Task: estimate the HSE06 on r²SCAN geometries result for one impact of a neutral 50 eV Ar atom on reconstructed adsorbate-free β-Si3N4(0001) (incident at 75° from the normal, on a line that passes 0.98 Å from N at the top and 1.38 Å from Si 0.6 Å below the top, slab at 0 K, at the moment of the greatest force on the projectile) (remark: not checked against measurements; one trajectory, not a mean).
Answer: relative potential energy (reference: substrate at rest, projectile far from the surface) 8.75 eV

Q: What does r2SCAN give for one impact of a neutral 5 eV H atom on monolayer WS2 (normal incidence, impact line 0.49 Å from a top S atom and 1.42 Å from a W atom 1.6 Å below the top, slab at 0 K, at peak force on the projectile) (remark: not checked against measurements; one trajectory, not a mean)?
A: The relative potential energy (reference: substrate at rest, projectile far from the surface) is 3.53 eV.

Q: What does PBEsol on r²SCAN geometries give for one impact of a neutral 5 eV Cl atom on bare m-HfO2(-111) surface (at normal incidence, lateral offsets 0.80 Å from O (1.2 Å down from the top) and 1.59 Å from Hf (1.2 Å down from the top), surface at 0 K, at F_max on the projectile) (remark: not checked against measurements; one trajectory, not a mean)?
A: The relative potential energy (reference: substrate at rest, projectile far from the surface) is 2.32 eV.

Q: What does r2SCAN give for one impact of a neutral 25 eV Ar atom on α-quartz SiO2(0001) with a geminal silanol coverage of 9.7 nm⁻² after HCl addition at 5.6 nm⁻² (impinging along the normal, aimed 0.1 Å from the highest Si, with the line 1.22 Å from an Cl atom 0.6 Å over the top and 0.10 Å from an Si atom 1.1 Å under the top, surface at 0 K, at maximum projectile force) (remark: not checked against measurements; one trajectory, not a mean)?
A: The relative potential energy (reference: substrate at rest, projectile far from the surface) is 7.60 eV.

Task: estimate the r²SCAN+rVV10 on r²SCAN geometries result for one impact of a neutral 25 eV Ar atom on monolayer of WSe2 (incident along the normal, on a line that passes 0.51 Å from Se at the top and 1.48 Å from W 1.7 Å below the top, slab at 0 K, at the moment of the greatest force on the projectile) (remark: not checked against measurements; one trajectory, not a mean).
Answer: relative potential energy (reference: substrate at rest, projectile far from the surface) 15.68 eV

Task: estimate the r²SCAN+rVV10 on r²SCAN geometries result for one impact of a neutral 25 eV Ne atom on monolayer of MoS2 (incident along the normal, on a line that passes 1.44 Å from S at the top and 1.89 Å from S at the top, slab at 0 K, at the moment of the greatest force on the projectile) (remark: not checked against measurements; one trajectory, not a mean).
Answer: relative potential energy (reference: substrate at rest, projectile far from the surface) 7.41 eV

Q: What does r²SCAN+rVV10 on r²SCAN geometries give for one impact of a neutral 50 eV Ar atom on H-Si(100)(2×1) with one Si-H bond on each dimer atom (incident at 55° from the normal, on a line that passes 1.07 Å from H 1.4 Å above the top and 1.85 Å from Si at the top, slab at 0 K, at the moment of the greatest force on the projectile) (remark: not checked against measurements; one trajectory, not a mean)?
A: The relative potential energy (reference: substrate at rest, projectile far from the surface) is 20.33 eV.

Q: What does RPBE on r²SCAN geometries give for one impact of a neutral 25 eV Ar atom on Cl-Ge(100)(2×1) with one Ge-Cl bond on each dimer atom (perpendicular incidence, path 0.71 Å from one Ge lying 2.6 Å below the top and 1.29 Å from a second Ge lying 4.0 Å below the top, slab temperature 0 K, at the time of largest force on the projectile) (remark: not checked against measurements; one trajectory, not a mean)?
A: The relative potential energy (reference: substrate at rest, projectile far from the surface) is 18.32 eV.

Q: What does r²SCAN+rVV10 on r²SCAN geometries give for one impact of a neutral 5 eV H atom on GaN(0001) with 0.75 ML Cl (three per four top-layer Ga atoms) (perpendicular incidence, path 1.42 Å from Cl lying 1.8 Å above the top and 0.16 Å from Ga lying 0.1 Å below the top, slab temperature 0 K, at the time of largest force on the projectile) (remark: not checked against measurements; one trajectory, not a mean)?
A: The relative potential energy (reference: substrate at rest, projectile far from the surface) is 3.82 eV.

Q: What does r2SCAN give for one impact of a neutral 25 eV Ar atom on free sheet of graphene (incident along the normal, aimed at a point 0.1 Å from the middle of the widest gap between the top atoms, on a line that passes 1.32 Å from C at the top and 1.36 Å from C at the top, slab at 0 K, at the moment of the greatest force on the projectile) (remark: not checked against measurements; one trajectory, not a mean)?
A: The relative potential energy (reference: substrate at rest, projectile far from the surface) is 14.74 eV.

Q: What does r2SCAN give for one impact of a neutral 25 eV Kr atom on free monolayer of h-BN (incident along the normal, on a line that passes 0.71 Å from B at the top and 0.73 Å from N at the top, slab at 0 K, at the moment of the greatest force on the projectile) (remark: not checked against measurements; one trajectory, not a mean)?
A: The relative potential energy (reference: substrate at rest, projectile far from the surface) is 9.05 eV.

Q: What does r²SCAN+rVV10 on r²SCAN geometries give for one impact of a neutral 25 eV H atom on rearranged amorphous Al2O3 with F (perpendicular incidence, path 1.32 Å from F lying 0.7 Å above the top and 1.45 Å from Al lying 0.5 Å below the top, slab temperature 0 K, at the time of largest force on the projectile) (remark: not checked against measurements; one trajectory, not a mean; a learned potential made the glass)?
A: The relative potential energy (reference: substrate at rest, projectile far from the surface) is 12.59 eV.